Computed values

When hexagonal Na$_{7}$(CO$_{3}$)$_{2}$F$_{3}$ (No. 174) is calculated with r²SCAN, the ρ is 2.54 g/cc, the energy relative to competing phases is 44 meV atom⁻¹ and the energy of cohesion is 4.55 eV per atom.
We ran r²SCAN on SrMnSbAs (Imm2) and found that its ρ is 5.46 g/cc, its energy relative to competing phases is 1 meV atom⁻¹, its energy of cohesion is 3.49 eV per atom and its electronic density of states at the Fermi level N(E$_{F}$) is 0.03 per eV per atom.
When cubic Li$_{3}$EuMoN$_{4}$ (No. 215) is calculated with r²SCAN, the ρ is 4.37 g/cc, the energy of cohesion is 4.27 eV per atom and the electronic density of states at the Fermi level N(E$_{F}$) is 0.865 per eV per atom.
We ran r2SCAN+U on monoclinic Ca$_{5}$Mn$_{4}$O$_{10}$ (No. 5) and found that its ρ is 4.00 g/cc.
We ran r2SCAN+rVV10 on orthorhombic V$_{5}$As$_{3}$ (No. 62) (spin-restricted) and found that its ρ is 7.10 g/cc, its energy of cohesion is 4.76 eV per atom and its electronic density of states at the Fermi level N(E$_{F}$) is 0.597 per eV per atom.
We ran r²SCAN on Hf3N4 (Fd-3m) and found that its ρ is 10.63 g/cc, its energy relative to competing phases is 18 meV atom⁻¹ and its energy of cohesion is 7.32 eV per atom. Experiment gives Hf3N4 (cubic (c-Hf3N4), I-43d) a density of 13.06 g/cm³.
We ran r²SCAN on monoclinic TiV$_{2}$Ni$_{4}$Pd$_{3}$ (No. 8) and found that its ρ is 9.15 g/cc, its energy relative to competing phases is 123 meV atom⁻¹, its energy of cohesion is 4.77 eV per atom and its electronic density of states at the Fermi level N(E$_{F}$) is 0.51 per eV per atom.
When NiAs-type vanadium monosulfide is calculated with GGA-PBE, the ρ is 5.18 g/cc, the energy relative to competing phases is 80 meV atom⁻¹, the energy of cohesion is 5.12 eV per atom and the electronic density of states at the Fermi level N(E$_{F}$) is 0.74 per eV per atom. In experiments on it, the density is 4.89 g/cm³ (hexagonal, theoretical density).
We ran r2SCAN+rVV10 on rhombohedral CsCaCl$_{3}$ (cesium calcium chloride) (No. 167) and found that its ρ is 3.00 g/cc, its energy relative to competing phases is -19 meV atom⁻¹ and its energy of cohesion is 4.08 eV per atom. When CsCaCl3 (Pm-3m) is measured, the density is 2.9 g/cm³.
When Lu2PdSe4 (P21/c) (no spin) is calculated with r2SCAN+rVV10, the ρ is 8.39 g/cc and the energy of cohesion is 5.00 eV per atom.
When orthorhombic PbMnO(BO$_{3}$) (No. 62) is calculated with r2SCAN+U+rVV10, the ρ is 6.58 g/cc and the energy relative to competing phases is -29 meV atom⁻¹.
When hexagonal K$_{2}$NpF$_{6}$ (No. 189) is calculated with r²SCAN, the ρ is 5.22 g/cc, the energy relative to competing phases is 9 meV atom⁻¹ and the energy of cohesion is 4.91 eV per atom.
We ran r2SCAN+rVV10 on hexagonal KZnP (No. 194) and found that its ρ is 3.16 g/cc, its energy relative to competing phases is -103 meV atom⁻¹ and its energy of cohesion is 2.63 eV per atom.
When orthorhombic Na$_{2}$CdO$_{2}$ (No. 72) is calculated with GGA-PBE, the ρ is 3.88 g/cc, the energy relative to competing phases is 32 meV atom⁻¹ and the energy of cohesion is 2.98 eV per atom.
When ScNiRhGe3 (I4/mmm) is calculated with r²SCAN, the ρ is 7.26 g/cc, the energy relative to competing phases is 33 meV atom⁻¹, the energy of cohesion is 4.90 eV per atom and the electronic density of states at the Fermi level N(E$_{F}$) is 0.37 per eV per atom.
We ran r2SCAN+rVV10 on trigonal CuAlP$_{2}$Se$_{6}$ (No. 159) and found that its ρ is 4.51 g/cc, its energy relative to competing phases is -18 meV atom⁻¹ and its energy of cohesion is 3.48 eV per atom.
We ran r2SCAN+rVV10 on rhombohedral LiMoN$_{2}$ (No. 160) and found that its ρ is 5.70 g/cc, its energy of cohesion is 4.98 eV per atom and its electronic density of states at the Fermi level N(E$_{F}$) is 0.59 per eV per atom.
We ran r²SCAN on cubic HfRh (No. 221) and found that its ρ is 13.56 g/cc, its energy relative to competing phases is 71 meV atom⁻¹, its energy of cohesion is 6.78 eV per atom and its electronic density of states at the Fermi level N(E$_{F}$) is 0.86 per eV per atom.
When monoclinic Cl$_{2}$·2H$_{2}$O (No. 5) is calculated with r2SCAN+D4, the ρ is 1.59 g/cc and the energy relative to competing phases is 28 meV atom⁻¹.
We ran r²SCAN on Pd3Pt3In2Ge (P-62m) and found that its ρ is 13.79 g/cc, its energy of cohesion is 4.67 eV per atom and its electronic density of states at the Fermi level N(E$_{F}$) is 0.33 per eV per atom.
When SrNiF5 (C2/c) is calculated with r2SCAN+U, the ρ is 3.77 g/cc and the energy relative to competing phases is 31 meV atom⁻¹.
We ran r²SCAN on hexagonal La$_{5}$Ge$_{3}$P (No. 193) and found that its ρ is 5.94 g/cc, its energy relative to competing phases is 91 meV atom⁻¹, its energy of cohesion is 4.92 eV per atom and its electronic density of states at the Fermi level N(E$_{F}$) is 0.05 per eV per atom.
We ran HSEsol on hexagonal KAuS (No. 187) and found that its ρ is 6.13 g/cc and its energy relative to competing phases is 133 meV atom⁻¹.
We ran r²SCAN on rhombohedral HfSeS (No. 166) and found that its ρ is 6.25 g/cc, its energy relative to competing phases is 5 meV atom⁻¹ and its energy of cohesion is 5.62 eV per atom.